bilayer of H-MoSTe (S-Mo-Te from the bottom) with its upper layer shifted 5/6 of the cell's long diagonal from AbA AbA stacking, sites lettered from the bottom, anions in capitals, AbA BcB is at 1/3 by r²SCAN+rVV10 (remark: not checked against measurements; rough, as the gap is nearly or fully closed) => total energy relative to the AbA BcB configuration 55.05 meV per unit cell, interlayer spacing d (between the facing atomic planes) 3.673 Å, electrostatic potential jump from the vacuum below to the vacuum above 2609.1 mV